interstitial H near the interface of Al2O3 on cation-terminated In0.5Ga0.5As(001), 7.3 Å into the In0.5Ga0.5As from interface 1, the upper cation-terminated (001) face of In0.5Ga0.5As against Al2O3, bonded to 1 As at charge +1, bonded to 1 Ga at charge -1
functional: TASK
remark: one site in one model; shallow levels aren't counted
equilibrium charge state with EF = E_VBM of In₀.₅Ga₀.₅As: 1 e
charge state with the lowest formation energy for EF at the CBM of In₀.₅Ga₀.₅As: -1 e

aqueous conversion of [Pt(C2H6NO)(OH)3(H2O)] (octahedral, singlet, ligand bound by 1 alcohol O and 1 amine N) to [Pt(C2H7NO)(OH)4(H2O)] (octahedral, singlet, ligand bound by 1 amine N, protonated at alcohol O), balanced by liquid water; ligand, in any protonation state: ethanolamine
functional: LC-ωPBE-D3(BJ)/SMD//B3LYP-D4 with no outer waters
remark: not checked against measurements
change in standard Gibbs free energy at 25 °C: 12.6 kJ mol⁻¹

Cu(iPr-amd) + H → Cu(CH₃CH(CH₂)NC(CH₃)NCH(CH₃)CH₃) + H₂ (gas-phase abstraction), iPr-amd: N,N'-diisopropylacetamidinate
functional: ωB97X-D3(BJ)
ΔrS(298 K, 1 bar): 11.1 J/(mol K)

a Si dangling bond (backed by one Ge, one O and one Si) with Sb in place of the Si near the interface of SiO2 on Si0.5Ge0.5(001) strained to Si, 0.7 Å into the Si0.5Ge0.5 from interface 2
functional: HSE
remark: one site in one model
net spin magnetic moment in charge state -2: 0.00 μB
Sb–Si bond length, the shortest bond of the Sb atom, in charge state -2: 2.525 Å
partial charge of the antimony atom from intrinsic atomic orbitals, charge state -2: -0.10 e

cubic Y₂O₃ [Ia3̄], Y-site Al, charge state +2, S = 1, Y site with 6 O neighbors at 2.28 Å on average, approximate C2 symmetry
functional: PBEsol on HSE06 geometries
total spin population on the Al atoms: -0.01 electrons
total spin population on the O atoms: 2.06 electrons
total spin population on the Y atoms: -0.05 electrons

clean Ir(111) single-crystal surface, ordered monolayer of the phosphonic acid C11H25O4P (R-PO(OH)2 → RPO3H* + ½ H2, R = 11-hydroxyundecyl), molecular coverage 4.49 nm⁻², 2 per periodic cell
functional: rev-vdW-DF2
remark: this kind of calculation missed its lab check; such changes were mostly too negative
coating-induced work function change: -3.05 eV

amorphous In-Zn oxide (In:Zn = 1:1), In atom (bonded to 5 O; 3.63 Å from the defect) at an O vacancy (charge +2; the missing O was bonded to 4 In; nearest metals In at 2.2 Å, In at 2.3 Å, In at 2.4 Å, In at 2.8 Å and Zn at 3.2 Å)
functional: LAK on r2SCAN geometries
remark: such values missed their lab check, which had only other elements; a learned potential made the glass
¹¹⁵In NQCC (C_Q): 313 MHz

4H-SiC, complex of a C-on-Si antisite defect and C-site Cl, C at the h site, Si at the k site, total moment 1 μB for q = +2 and 0 μB for q = +1, metastable geometry for q = +2
functional: HSE
(2+/+) defect level above the top of the valence band: 1.98 eV
(2+/+) defect level below the bottom of the conduction band: 1.16 eV

tetragonal Ta₂Si [I4/mcm], freestanding [100]-oriented nanowire, 0.63 nm in diameter,, 12 atoms per unit cell, composition Ta₈Si₄
functional: RPBE on rescaled r2SCAN geometries
N(EF): 0.545 states/(eV atom)

aqueous cleavage of the Sn-O bond of Sn(OH)3-OIn(OH)2(H2O) (a cluster model of an oxide of In, Ga, Zn or Sn, such as IGZO or ITO) by water, hydrolytic cleavage in neat water with 3 additional explicit waters
functional: PBE0-D3(BJ)/SMD//B3LYP-D4
remark: this method missed its lab check; includes the metal's uptake of water; the metal may hold too few waters; forms with a further bridge, which can be much lower, were left out
Gibbs energy of the activated complex for tin–oxygen bond rupture minus that of the isolated reactants at 25 °C: -35.1 kJ mol⁻¹
product-complex free energy at 25 °C, referenced to the free reactants: -52.3 kJ mol⁻¹

orthorhombic Si₂CN₄ [Aea2], Ti in an interstitial position, μ_Ti − μ_Ti(elemental) = -3.99 eV
functional: r2SCAN with HSE06 band edges
remark: a lower state may be missing; the host itself is unstable; the chemical potentials are unsure; an unsure finite-size correction; not checked against measurements
E_f(q = +4, EF = E_VBM): -0.21 eV
E_f(q = +3, EF = E_VBM): -0.67 eV
E_f(q = +2, EF = E_VBM): -0.06 eV
E_f(q = -3, EF = E_VBM): 18.18 eV
E_f(q = -4, EF = E_VBM): 24.34 eV

α-Al₂O₃(11̄02) after hydroxylation, with 4.1 OH/nm² in terminal and 4.1 OH/nm² in bridging positions, Cl atom (bonded to Hf, and to Al of the surface; accepting an H bond from O; one of 2 alike) of intact adsorbed HfCl4, adsorption density 0.82 nm⁻²
functional: r2SCAN ΔSCF on r2SCAN+rVV10 geometries
remark: not checked against measurements; a bond of the surface opens
chemical shift ΔEb of the chlorine 2p3/2 binding energy relative to chlorine bonded to hafnium in HfCl₄ vapour: -2.49 eV
initial-state term of ΔEB(Cl 2p3/2) relative to Cl attached to Hf in HfCl₄ gas: -1.51 eV
Cl 2p3/2 BE shift due to final-state effects, referenced to Cl bound to Hf in HfCl₄ vapor: -0.98 eV